Within DFT (PBEsol), Hf2Ti4In2C (space group I4/mmm) is found to have a formation energy of -0.4 eV atom⁻¹. Within DFT (PBEsol), Sr4P2ClBr (space group P2/m) is found to have a formation energy of -1.7 eV atom⁻¹. Within HSE06 hybrid DFT, Ni2Cu3In5 (space group Cm) (remark: doubtful: it includes the strain energy of another functional's geometry) is found to have a formation energy of -0.1 eV atom⁻¹. A 2D slab of Ga2S2Te (space group R-3m) (1-layer-thick film) was studied in r2SCAN+D4, where its formation energy equals -0.5 eV atom⁻¹.